{"compound": "2H-MoS2", "system": "scandium substitutional on molybdenum, in the growth that favours it most, with chemical potentials relative to the elements of -5.54 eV for Sc and -2.97 eV for Mo", "method": "r2SCAN+rVV10 with HSE06 band edges", "remark": "not checked against measurements", "defect formation energy at the valence band maximum (q = 0) [eV]": 2.76, "defect formation energy at the valence band maximum (q = -1) [eV]": 2.94, "defect formation energy at the valence band maximum (q = -2) [eV]": 3.88, "E_form (E_F at midgap) [eV]": 2.20}